Calculated properties

We ran r2SCAN meta-GGA on Co on Zn's site in wurtzite ZnO (P63mc) (neutral, 3 unpaired electrons) and found that its off-center displacement of Co is 0.01 Å.